{"formula": "orthorhombic Cu₂LiF₅", "sg": "Cmcm, orthorhombic", "case": "-1.2% [001] uniaxial strain", "xc": "PBEsol", "N(E) within ~0.4 eV of EF [states/eV per atom]": 0.386, "spin polarization near EF [%]": -80.84, "max. atomic spin moment ms [Bohr magnetons]": 0.714, "E_strain [meV atom⁻¹]": 0.462, "axial stress under uniaxial loading (tensile positive) [GPa]": -1.080}
{"formula": "monoclinic Al₆N₅As", "sg": "Pm, monoclinic", "xc": "PBE", "N(E) within ~0.4 eV of EF [states/eV per atom]": 0.067}
{"formula": "hexagonal ZrCo₆SiGe₅", "sg": "P6mm, hexagonal", "case": "+3% (0001) biaxial strain", "xc": "PBE", "remark": "doubtful: the average over energy may be far from the value at the Fermi level itself, and can even change the other way", "N(E) within ~0.4 eV of EF [states/eV per atom]": 0.712}
{"formula": "hexagonal Co₂FeMoP₂", "sg": "P-62m, hexagonal", "case": "+1% [0001] uniaxial strain", "xc": "PBE", "N(E) within ~0.4 eV of EF [states/eV per atom]": 0.751, "spin polarization near EF [%]": -18.76, "max. atomic spin moment ms [Bohr magnetons]": 1.825, "E_strain [meV atom⁻¹]": 0.988, "axial stress under uniaxial loading (tensile positive) [GPa]": 2.600}
{"formula": "tetragonal Al₄Ag₃Ti₇", "sg": "P4mm, tetragonal", "case": "fixed Ti₇Cu₃Al₄ cell", "xc": "LDA", "N(E) within ~0.4 eV of EF [states/eV per atom]": 0.948}
{"formula": "Ta2NbMoCo8", "sg": "P3m1", "case": "+0.8% uniaxial strain along [0001]", "xc": "PBE", "N(E) within ~0.4 eV of EF [states/eV per atom]": 1.492, "spin polarization near EF [%]": -11.97, "max. atomic spin moment ms [Bohr magnetons]": 1.115, "E_strain [meV atom⁻¹]": 0.783, "axial stress under uniaxial loading (tensile positive) [GPa]": 2.412}
{"formula": "Co2P", "sg": "Pnma", "xc": "r2SCAN", "remark": "doubtful", "N(E) within ~0.4 eV of EF [states/eV per atom]": 0.881}
{"formula": "trigonal ordered Ta₀.₅Nb₀.₅P", "sg": "P3m1, trigonal", "xc": "LAK", "N(E) within ~0.4 eV of EF [states/eV per atom]": 0.516}
{"formula": "orthorhombic ordered Hf₀.₅Zr₀.₅As₂", "sg": "Pmn2₁, orthorhombic", "xc": "PBEsol", "N(E) within ~0.4 eV of EF [states/eV per atom]": 0.171}
{"formula": "Ta3AlC2", "sg": "P63/mmc", "xc": "PBEsol", "N(E) within ~0.4 eV of EF [states/eV per atom]": 0.192}
{"formula": "orthorhombic Ge₂InSb₃Se₈", "sg": "C222, orthorhombic", "xc": "PBE", "N(E) within ~0.4 eV of EF [states/eV per atom]": 0.267}
{"formula": "orthorhombic ReMo₂WSe₈", "sg": "Pmm2, orthorhombic", "case": "+1% (010) biaxial strain", "xc": "GFN1-xTB (tight binding)", "remark": "doubtful: it relaxed to a cell whose proportions differ from the given one's by over 8%", "N(E) within ~0.4 eV of EF [states/eV per atom]": 0.246, "E_strain [meV atom⁻¹]": 1.451, "mean biaxial stress (tension positive) [GPa]": 1.373}
{"formula": "trigonal ordered Ta₀.₅Nb₀.₅C", "sg": "P-3m1, trigonal", "xc": "PBEsol", "N(E) within ~0.4 eV of EF [states/eV per atom]": 0.337}
{"formula": "InGaNAs", "sg": "Pm", "xc": "PBE", "N(E) within ~0.4 eV of EF [states/eV per atom]": 0.115}
{"formula": "trigonal ordered Ga₁.₅Al₁.₅N₂Sb", "sg": "P3m1, trigonal", "case": "at p = 4 GPa", "xc": "LDA", "remark": "doubtful: the average over energy may be far from the value at the Fermi level itself, and can even change the other way", "N(E) within ~0.4 eV of EF [states/eV per atom]": 0.221}
{"formula": "monoclinic ordered Zr₀.₅Ti₀.₅SnS₄", "sg": "P2/m, monoclinic", "case": "+0.8% (001) biaxial strain", "xc": "LDA", "N(E) within ~0.4 eV of EF [states/eV per atom]": 0.207}